Calculated properties

formula & space group & system & method & remark & result \\
\hline
Ca2PH & P-3m1 & - & PET-MAD-S 1.6 (machine-learned potential) & without LO-TO splitting & top zone-centre optical mode 623 cm^-1 \\
RbLiZrF6 & P312 & on the lattice of CsLiZrF6 & DFT (PBEsol) & - & static dielectric constant 7.8 \\